compound; space group; case; functional; remark; result
Li2RaSiS4; I-42m; (100) surface, 13.2 Å film; DFT (r2SCAN); -; "mean distance to the closest neighbouring atom 2.354 Å; geometric slab thickness excluding atomic radii 12.53 Å; min. internuclear distance 2.103 Å"
Sc4FeAl3; P4/mmm; (110) surface, 6.8 Å film; DFT-PBEsol; -; "mean distance to the closest neighbouring atom 2.788 Å; geometric slab thickness excluding atomic radii 4.634 Å; min. internuclear distance 2.500 Å"
TiPdGe; P-6m2; (11-20) surface, 8.5 Å film; DFT (r2SCAN); -; "mean distance to the closest neighbouring atom 2.565 Å; geometric slab thickness excluding atomic radii 6.615 Å; min. internuclear distance 2.416 Å"
Mn5Fe2; C2/c; (001) surface, 6.2 Å film; DFT-PBEsol; doubtful; "mean distance to the closest neighbouring atom 2.350 Å; geometric slab thickness excluding atomic radii 5.728 Å; min. internuclear distance 2.314 Å"
Ti4MnSe8; F-43m; (001) surface, 15.5 Å film; DFT-PBEsol; -; "mean distance to the closest neighbouring atom 2.449 Å; geometric slab thickness excluding atomic radii 13.52 Å; min. internuclear distance 2.369 Å"
ZnSrAsF (100) surface; P4/nmm, no. 129; 4.1 Å film; hybrid DFT (HSE06); -; "mean distance to the closest neighbouring atom 2.416 Å; geometric slab thickness excluding atomic radii 2.900 Å; min. internuclear distance 2.385 Å"
RuNiLaBaO6 (100) surface; I-4, no. 82; 11.1 Å film; hybrid DFT (HSE06); -; "mean distance to the closest neighbouring atom 2.032 Å; geometric slab thickness excluding atomic radii 10.41 Å; min. internuclear distance 1.831 Å"
Sc3CP; Cmcm; (110) surface, 6.6 Å film; DFT (r2SCAN); -; "mean distance to the closest neighbouring atom 2.247 Å; geometric slab thickness excluding atomic radii 5.537 Å; min. internuclear distance 2.091 Å"
InP; P42/mnm; (001) surface, 18.7 Å film; hybrid DFT (HSE06); -; "mean distance to the closest neighbouring atom 2.517 Å; geometric slab thickness excluding atomic radii 17.09 Å; min. internuclear distance 2.478 Å"
palladium indium antimonide (Pd7InSb2); I4/mmm, no. 139; (100) face, 4.0 Å film; DFT (r2SCAN); -; "mean distance to the closest neighbouring atom 2.611 Å; geometric slab thickness excluding atomic radii 2.704 Å; min. internuclear distance 2.555 Å"
intermetallic MgPtNiAl (110) surface; F-43m, no. 216; 8.5 Å film; DFT (r2SCAN); -; "mean distance to the closest neighbouring atom 2.541 Å; geometric slab thickness excluding atomic radii 6.997 Å; min. internuclear distance 2.463 Å"
intermetallic VRh2Ga (110) surface; P4/mmm, no. 123; 3.9 Å film; DFT (r2SCAN); -; "mean distance to the closest neighbouring atom 2.478 Å; geometric slab thickness excluding atomic radii 2.267 Å; min. internuclear distance 2.432 Å"
MoGe2O6 (001) surface; C2/c, no. 15; 7.9 Å film; DFT (r2SCAN); -; "mean distance to the closest neighbouring atom 1.764 Å; geometric slab thickness excluding atomic radii 7.460 Å; min. internuclear distance 1.692 Å"
IrAl2; Cmcm; (001) surface, 23.1 Å film; DFT (r2SCAN); -; "mean distance to the closest neighbouring atom 2.485 Å; geometric slab thickness excluding atomic radii 20.92 Å; min. internuclear distance 2.385 Å"
RbGeO6I; P312; (11-20) surface, 7.6 Å film; hybrid DFT (HSE06); -; "mean distance to the closest neighbouring atom 1.910 Å; geometric slab thickness excluding atomic radii 7.625 Å; min. internuclear distance 1.652 Å"
intermetallic CrRu3 (001) surface; Pmmn, no. 59; 4.6 Å film; DFT (r2SCAN); -; "mean distance to the closest neighbouring atom 2.484 Å; geometric slab thickness excluding atomic radii 2.839 Å; min. internuclear distance 2.467 Å"
intermetallic Ca2Au2Zn; -; slab model of the (100) surface, about 11 Å thick (on the ordered crystal's own axes), with Ba for the outermost Ca; DFT-PBEsol; -; "mean distance to the closest neighbouring atom 2.816 Å; out-of-plane distance between the outermost atoms 10.61 Å; distance from a substituted site to the nearest host atom in the film 3.193 Å"
magnesium nickel silicide (MgNiSi); P4/nmm, no. 129; (100) face, 7.7 Å film; DFT (r2SCAN); -; "mean distance to the closest neighbouring atom 2.375 Å; geometric slab thickness excluding atomic radii 6.057 Å; min. internuclear distance 2.217 Å"
tantalum nickel silicide (TaNiSi); R-3m, no. 166; (11-20) face, 7.7 Å film; DFT (r2SCAN); -; "mean distance to the closest neighbouring atom 2.347 Å; geometric slab thickness excluding atomic radii 5.812 Å; min. internuclear distance 2.307 Å"
intermetallic FePd3 (100) surface; I4/mmm, no. 139; 5.8 Å film; DFT (r2SCAN); -; "mean distance to the closest neighbouring atom 2.645 Å; geometric slab thickness excluding atomic radii 3.987 Å; min. internuclear distance 2.611 Å"
GeO2; -; (001) film, about 10 Å thick, with S for the outermost O; DFT-PBEsol; -; "mean distance to the closest neighbouring atom 1.841 Å; out-of-plane distance between the outermost atoms 10.63 Å; distance from a substituted site to the nearest host atom in the film 2.202 Å"
ordered GaP0.5As0.5; -; slab model of the (0001) surface, about 13 Å thick, with In for the outermost Ga; DFT-PBEsol; -; "mean distance to the closest neighbouring atom 2.414 Å; out-of-plane distance between the outermost atoms 11.27 Å; distance from a substituted site to the nearest host atom in the film 2.530 Å"
intermetallic NbRh5; -; slab model of the (100) surface, about 8 Å thick, with Ta for the outermost Nb; DFT-PBEsol; -; "mean distance to the closest neighbouring atom 2.608 Å; out-of-plane distance between the outermost atoms 5.625 Å; distance from a substituted site to the nearest host atom in the film 2.578 Å"
intermetallic Sc2ZrAl6 (10-10) surface; P6/mmm, no. 191; 13.3 Å film; DFT (r2SCAN); -; "mean distance to the closest neighbouring atom 2.721 Å; geometric slab thickness excluding atomic radii 11.37 Å; min. internuclear distance 2.568 Å"
calcium zirconium trioxide (010) surface; Cmcm, no. 63; 5.2 Å film; hybrid DFT (HSE06); -; "mean distance to the closest neighbouring atom 2.078 Å; geometric slab thickness excluding atomic radii 4.241 Å; min. internuclear distance 2.042 Å"
rubidium chromium fluoride (RbCrF6); R-3, no. 148; (11-20) face, 3.8 Å film; DFT-PBEsol; -; "mean distance to the closest neighbouring atom 1.902 Å; geometric slab thickness excluding atomic radii 2.487 Å; min. internuclear distance 1.761 Å"
HfPt2S6; R-3; sheet, 2 layers; HSE06+D3; -; "mean distance to the closest neighbouring atom 2.403 Å; out-of-plane distance between the outermost atoms 8.689 Å; mean spacing of neighbouring layers 5.936 Å"
intermetallic IrSn4 (100) surface; P4/nbm, no. 125; 12.7 Å film; DFT-PBEsol; -; "mean distance to the closest neighbouring atom 2.668 Å; geometric slab thickness excluding atomic radii 11.87 Å; min. internuclear distance 2.585 Å"
intermetallic RhNiCu2 (010) surface; C2/m, no. 12; 6.4 Å film; DFT-PBEsol; -; "mean distance to the closest neighbouring atom 2.450 Å; geometric slab thickness excluding atomic radii 5.014 Å; min. internuclear distance 2.389 Å"
Ni2La3N3P2 (100) surface; I4/mmm, no. 139; 7.5 Å film; DFT (r2SCAN); -; "mean distance to the closest neighbouring atom 2.105 Å; geometric slab thickness excluding atomic radii 5.934 Å; min. internuclear distance 1.699 Å"
intermetallic UNi2In (110) surface; Fm-3m, no. 225; 6.8 Å film; DFT-PBEsol; -; "mean distance to the closest neighbouring atom 2.591 Å; geometric slab thickness excluding atomic radii 4.598 Å; min. internuclear distance 2.478 Å"
Co4Ni; C2/m; (001) surface, 10.5 Å film; DFT-PBEsol; -; "mean distance to the closest neighbouring atom 2.400 Å; geometric slab thickness excluding atomic radii 9.227 Å; min. internuclear distance 2.379 Å"